Computed values

## β-gallium(III) oxide, Be_{Ga} defect, Ga site with 4 O ligands, mean bond length 1.84 Å, net spin moment 1 μB when the charge is 0 and 0 μB when it is -1
DD-r2SCAN results
mass-weighted structural difference ΔQ = (Σ mi ΔR_i²)^½ between charge states 0 and -1: 2.96 amu^½ Å
maximum ionic displacement between the 0 and -1 charge states: 0.40 Å

## amorphous-state HfOF₂, top Hf atom (originally bonded to 6 F) carrying 1 C2H5 (the surface has 1 F fewer), 1.39 nm² supercell
r2SCAN+rVV10 results
remark: a state may be metastable; one site of one small amorphous model
Bader net atomic charge (NAC) of Hf: 2.73 e
net Bader charge of all ligands: -0.44 e
outward displacement of the Hf atom: -0.08 Å
bond length from the Hf atom to its nearest bonded surface atom: 2.01 Å
CN of Hf to the surface (remaining bonds, excluding ligands): 5

## zinc-blende GaSb (space group F-43m), Cr on Ga's site, in its lowest form at each charge
HSE06 results
remark: not checked against measurements
defect level E(0/-1) − Ev, hydrostatic strain with ΔV/V₀ = -1.5%: 0.199 eV
defect level E(0/-1) − Ev, hydrostatic strain with ΔV/V₀ = +1.5%: 0.187 eV
charge transition level ε(0/-1) relative to the VBM at -2% biaxial strain in the (001) plane, most favorable defect orientation: 0.187 eV
thermodynamic transition level (0/-1) relative to the valence band maximum, uniaxial stress along [110] giving -1% strain, energetically preferred orientation: 0.135 eV
thermodynamic transition level (0/-1) relative to the valence band maximum, uniaxial stress along [110] giving +1% strain, energetically preferred orientation: 0.178 eV

## a regular Si-O bond near the interface of SiO2 on Si(001), 0.7 Å into the amorphous SiO2 from interface 1, total charge 0, reaction: Si-O + NH3 → Si-NH2 + H-O
HSE06 + transition-state theory with a kT/h prefactor results
remark: one path at one site in one model; the bonds that change differ from those named; not checked against measurements
log10(kf/s⁻¹) with zero-point energy correction at 125 °C: -17.3
log10(kf/s⁻¹) with zero-point energy correction at 400 °C: -4.8
log10(k_rev/s⁻¹) with zero-point energy correction at 125 °C: 4.0
log10(k_rev/s⁻¹) with zero-point energy correction at 400 °C: 7.8

## monoclinic ZrO2 (space group P21/c), La on Zr's site next to interstitial H, charge 0
r2SCAN results
net Bader charge of one oxygen atom located 3.1 Å from the centre of the defect: -1.32 e
net Bader charge of one oxygen atom located 3.2 Å from the centre of the defect: -1.35 e
net Bader charge of one oxygen atom located 3.4 Å from the centre of the defect: -1.35 e
net Bader charge of one oxygen atom located 3.5 Å from the centre of the defect: -1.36 e
net Bader charge of one oxygen atom located 3.7 Å from the centre of the defect: -1.30 e
net Bader charge of one oxygen atom located 3.9 Å from the centre of the defect: -1.35 e

## ScAl (space group Pm3̄m, cubic), free-standing 2.87 nm thick (100) film, 17-layer slab, Al-terminated on both sides
PBEsol on rescaled r2SCAN geometries results
N(EF): 0.406 states/(eV atom)

## hydroxyl-terminated bixbyite In₂O₃(111) with 3.4 bridging OH groups per square nanometer, C atom (in C2H3O2; bonded to 2 O and C) of the adsorbed product of the step OH* + AcOH → OAc* + H2O, θ = 0.56 nm⁻²
r2SCAN on r2SCAN+rVV10 geometries results
remark: the product may have lower forms
Q_Bader of C (ground state): 1.69 e

## bare Ru(0001) surface, band of the symmetric Ru-C stretch of CH3 bonded to three Ru (3 modes per cell) at the reacting site after the step AlMe2* → AlMe* + Me* (earlier: AlMe3 monomer dissociates at its bond to Me), 1.0 nm² surface cell
rev-vdW-DF2 results
remark: one Me had left the Al atom beforehand, which the equation doesn't show; the product may have lower forms
mean length of the bonds involved in the stretch: 2.294 Å